According to LC-ωPBE-D3(BJ)/SMD//B3LYP-D4, aqueous-phase rupture of the Zr–N linkage in ZrF₃-NHZr(OH)₃, a molecular model of surface-oxidised zirconium nitride, by H₂O₂ whose O–O bond stays unbroken (3 additional explicit waters, etchant concentration 1 mol/L, via initial coordination of the entering group to the metal) (remark: this method missed its lab check; the change with temperature is unreliable; the metal has fewer neighbors than in many solids, so may react far more easily than its film; the metal may hold too few waters; ωB97M-V's barriers on metals are below measured ones; forms with a further bridge, which can be much lower, were left out) has a log10 of the Eyring rate per bond in s⁻¹ (80 °C, 1 mol/L of etchant) of 2.6.

At the r2SCAN+rVV10//rev-vdW-DF2 level, the decomposition of surface-bound N₂O to surface-bound NO and N on Mo(110) with 10.7 coadsorbed CO per nm² (periodic surface cell of 1.12 square nanometres) (remark: the same calculation in rev-vdW-DF2 missed its lab check on clean surfaces' barriers; the barrier may be too high, as the path starts above the reactants' lowest state; any barrier to entering the layer is left out) shows an energy of the transition state relative to the gas-phase reactant of -0.86 eV.

At the rev-vdW-DF2 level, SiHOC(CF3)(CHC(CF3)(O)) adsorbed on Rh(100) (remark: some starts fell apart, so it may be short-lived) shows a net Bader charge on the adsorbate of -0.28 e, a work function change on adsorption (one adsorbate per 1.82 nm²) of 0.25 eV and a highest harmonic wavenumber of the adsorbate of 2988 cm-1.

At the r2SCAN+rVV10 level, the etch step (*N)3Si(NH2) + HCl(g) → (*N)2SiCl(NH2) + *NH (HCl breaking the Si-N back bond) on β-Si₃N₄(101̄0) slab capped with 4.5 NH₂/nm² and 4.5 NH/nm² (lateral cell size: 1.32 nm²) shows a highest occupied level of the slab (before the step, relative to vacuum) of -4.84 eV, a lowest unoccupied level of the slab (before the step, relative to vacuum) of -0.72 eV and a change in the cell's outward dipole (with the products adsorbed, from the surface before the step) of 0.03 e Å.